First-principles data

[binary-encounter-Bethe (BEB) theory on Hartree-Fock orbitals with an ωB97M-V threshold] gaseous SiCl2(SH), name: dichloro(sulfanyl)silicon (remark: not checked against measurements): total electron ionization (EI) cross-section maximum = 12.7 Å², energy of the electron-impact ionisation cross-section maximum = 66 eV
[HSE06 on r2SCAN geometries] a-In-Zn-O (cation ratio In:Zn = 2:1), In atom (neighbours O at 2.04, 2.10, 2.12, 2.21 and 2.24 Å; nearest metal In at 3.21 Å; 3.35 Å from the defect) at an O vacancy holding two H (charge +1; as two H on metals; the missing O was bonded to 3 In and 1 Zn; nearest metals In at 2.2 Å, In at 2.2 Å, In at 2.5 Å, Zn at 2.6 Å and In at 3.3 Å) (remark: a learned potential made the glass; the structure isn't a minimum in HSE06; this form is never the stable one in HSE06): Ns↑ − Ns↓ in the atom's PAW sphere = 0.000 electrons, p spin population ρp inside the atom's PAW sphere = 0.003 electrons, on-site d spin population (PAW sphere) = 0.002 electrons